Task: estimate the DFT (PBE) result for Zr3N2 (space group R-3c).
Answer: density of states within about 0.2 eV of the Fermi level 0.411 states/eV per atom

Task: estimate the DFT-LDA result for a freestanding sheet of monoclinic molybdenum rhenium sulfide (MoReS<sub>4</sub>) (space group No. 12) (3 layers).
Answer: density of states within about 0.2 eV of the Fermi level 0.455 states/eV per atom

Task: estimate the revPBE result for a (110) slab of monoclinic Ni<sub>2</sub>Al<sub>5</sub> intermetallic (space group No. 12) (10.6 Å film).
Answer: density of states within about 0.2 eV of the Fermi level 0.446 states/eV per atom

Q: What does DFT (PBEsol) give for hexagonal Co<sub>3</sub>Ru intermetallic (space group No. 194)?
A: The density of states within about 0.2 eV of the Fermi level is 1.366 states/eV per atom, the spin polarisation near the Fermi level is 24.55 % and the largest spin moment on one atom is 1.053 μB.

Q: What does r²SCAN+rVV10 give for the (010) surface of Hf2ZrTi2N5 (space group Imm2) (6.6 Å film)?
A: The density of states within about 0.2 eV of the Fermi level is 0.392 states/eV per atom.

Q: What does DFT-LDA give for the (110) surface of rock-salt TaC (space group Fm-3m) (11.1 Å film)?
A: The density of states within about 0.2 eV of the Fermi level is 0.380 states/eV per atom.

Q: What does DFT-LDA give for tetragonal Y<sub>3</sub>Au<sub>2</sub> intermetallic (space group No. 127)?
A: The density of states within about 0.2 eV of the Fermi level is 1.212 states/eV per atom.

Task: estimate the DFT (PBEsol) result for the (010) monoclinic C1 N3 Zr4 surface (space group No. 12) (8.0 Å film).
Answer: density of states within about 0.2 eV of the Fermi level 0.571 states/eV per atom

Task: estimate the DFT (PBE) result for the (001) pyrite-type NiS<sub>2</sub> surface (space group No. 205) (8.3 Å film).
Answer: density of states within about 0.2 eV of the Fermi level 0.643 states/eV per atom

Q: What does r²SCAN+rVV10 give for the (100) surface of HgTe (space group I-4m2) (11.8 Å film)?
A: The density of states within about 0.2 eV of the Fermi level is 0.299 states/eV per atom.

Task: estimate the r2SCAN meta-GGA result for the (010) orthorhombic Al2 Ga1 In1 Se1 Te3 surface (space group No. 71) (14.6 Å film).
Answer: density of states within about 0.2 eV of the Fermi level 0.419 states/eV per atom

Task: estimate the PW91 result for the (10-10) surface of hcp Al (space group P63/mmc) (9.8 Å film) (remark: doubtful).
Answer: density of states within about 0.2 eV of the Fermi level 0.492 states/eV per atom

Q: What does r2SCAN meta-GGA give for tetragonal NiCuAl<sub>2</sub> intermetallic (space group No. 123)?
A: The density of states within about 0.2 eV of the Fermi level is 0.219 states/eV per atom.

Task: estimate the DFT-LDA result for the (110) surface of fluorite-type CoSi2 (space group Fm-3m) (9.4 Å film).
Answer: density of states within about 0.2 eV of the Fermi level 0.554 states/eV per atom

Q: What does DFT (PBE) give for CsCl-type SiCo (space group Pm-3m)?
A: The density of states within about 0.2 eV of the Fermi level is 0.824 states/eV per atom, the mean Fermi velocity is 2.545 10⁵ m/s, the spin polarisation near the Fermi level is -57.49 % and the largest spin moment on one atom is 0.620 μB.

Q: What does r²SCAN+SOC give for a (100) slab of tetragonal RuCuAl<sub>4</sub> intermetallic (space group No. 97) (8.9 Å film)?
A: The density of states within about 0.2 eV of the Fermi level is 0.504 states/eV per atom.

Task: estimate the LDA (VWN) result for the (001) α-MoSi<sub>2</sub> surface (15.7 Å film) (remark: doubtful).
Answer: density of states within about 0.2 eV of the Fermi level 0.284 states/eV per atom

Task: estimate the DFT (PBEsol) result for the (110) surface of CoAl7 (space group P2/m) (4.8 Å film) (remark: doubtful).
Answer: density of states within about 0.2 eV of the Fermi level 0.351 states/eV per atom

Task: estimate the PW91 result for orthorhombic zirconium nickel silicide (ZrNiSi<sub>2</sub>) (space group No. 31).
Answer: density of states within about 0.2 eV of the Fermi level 0.294 states/eV per atom

Task: estimate the DFT (PBE) result for a (111) film of Au (about 7 Å thick, with Pt for the outermost Au).
Answer: density of states within about 0.2 eV of the Fermi level 1.353 states/eV per atom

Task: estimate the DFT (PBEsol) result for a (100) slab of orthorhombic zirconium nickel germanide (ZrNiGe<sub>2</sub>) (space group No. 31) (5.9 Å film).
Answer: density of states within about 0.2 eV of the Fermi level 0.572 states/eV per atom

Task: estimate the DFT (PBE) result for the (100) surface of WHfO4 (space group Pmmm) (7.6 Å film).
Answer: density of states within about 0.2 eV of the Fermi level 0.286 states/eV per atom

Task: estimate the DFT-LDA result for the (001) oP10-FeB<sub>4</sub> surface (6.0 Å film) (remark: doubtful).
Answer: density of states within about 0.2 eV of the Fermi level 0.481 states/eV per atom

Q: What does RPBE give for hexagonal LiPt intermetallic (space group No. 187)?
A: The density of states within about 0.2 eV of the Fermi level is 0.315 states/eV per atom and the mean Fermi velocity is 8.654 10⁵ m/s.